Calculated properties

1T-HfSe2 / PBE+D3(BJ) / lowest zone-center optical phonon frequency (negative if imaginary): 100.2 cm-1
In2Ga3AlN6 (P3m1) / PET-OMAD-S (machine-learned potential) / G_H: 76.50 GPa / VRH-averaged elastic modulus E: 198.0 GPa / elastic constant C11: 263.9 GPa / elastic constant C12: 110.0 GPa / elastic constant C13: 93.31 GPa / elastic constant C33: 323.1 GPa
YPb2TaO6 (Pmm2) / MACE-MPA-0 (machine-learned potential) (remark: without LO-TO splitting) / highest optical phonon frequency at Γ: 770 cm-1
SnGeBi4Te8, 2D slab / DFT-PBE / average nearest-neighbor distance ⟨d_NN⟩: 3.049 Å / thickness excluding van der Waals radii: 11.52 Å / cell length a: 4.388 Å / lattice parameter b: 7.606 Å / average Bi-site bond length (6 nearest neighbors): 3.181 Å